First-principles data

Formula, Symmetry, Method, Formation energy [eV per atom]
Zr2SbSe2, R-3m, r2SCAN+rVV10, -1.18
FrAg2Br3, Cmcm, r2SCAN+rVV10, -0.94
beta-Zn2SeO3Cl2, -, r2SCAN+rVV10, -1.30
BaCuH3, Cmc21, r2SCAN, -0.43
ordered In0.2Al0.8Sb, "Imm2, orthorhombic", r2SCAN+rVV10, -0.23
Ru3CoSc4, "I4/mmm, tetragonal", r2SCAN, -0.50
PdBi4O7, "C2/m, monoclinic", r2SCAN, -1.08
C3H12GaP, "P21/m, monoclinic", r2SCAN+rVV10, -0.14